Simulation summary

[RPBE] single Mo adatom on 3% biaxially tensile-strained W(110) (remark: the same calculation in r2SCAN+rVV10 missed its lab check on metal adatoms): adsorption energy relative to the free atom (negative = bound) = -5.263 eV
[DFT-PBEsol] Mo monomer on Cu(100) with a quarter of the first-layer atoms replaced by Pt (remark: the same calculation in r2SCAN+rVV10 missed its lab check on metal adatoms; functionals disagree on its spin; the added element's arrangement is assumed): adsorption energy relative to the free atom (negative = bound) = -3.618 eV
[DFT-PBEsol] Mo monomer on Ta(110) with a quarter of the first-layer atoms replaced by Mg (remark: the same calculation in r2SCAN+rVV10 missed its lab check on metal adatoms; the adatom is metastable, as it's lower once it enters or rearranges the surface; the added element's arrangement is assumed): adsorption energy relative to the free atom (negative = bound) = -5.719 eV
[RPBE] individual Al adatom on the Ru(0001) slab with all fcc sites occupied by H atoms (remark: the same calculation in r2SCAN+rVV10 missed its lab check on metal adatoms): adsorption energy relative to the free atom (negative = bound) = -2.336 eV
[r2SCAN+rVV10] Ru monomer on Mo(110) with a quarter of the first-layer atoms replaced by Pb (remark: this method missed its lab check on metal adatoms; the adatom is metastable, as it's lower once it enters or rearranges the surface; the added element's arrangement is assumed): adsorption energy relative to the free atom (negative = bound) = -5.260 eV
[RPBE] a single Rh adatom on Ir(111) (remark: the same calculation in r2SCAN+rVV10 missed its lab check on metal adatoms): adsorption energy relative to the free atom (negative = bound) = -3.975 eV
[DFT-PBEsol] a single Cu adatom on Rh(111) with a quarter monolayer of Cl (remark: the same calculation in r2SCAN+rVV10 missed its lab check on metal adatoms; the adatom is metastable, as it's lower once it enters or rearranges the surface; the added element's arrangement is assumed): adsorption energy relative to the free atom (negative = bound) = -3.216 eV
[RPBE] Ti/Co(0001) (single adatom) (remark: the same calculation in r2SCAN+rVV10 missed its lab check on metal adatoms): adsorption energy relative to the free atom (negative = bound) = -4.792 eV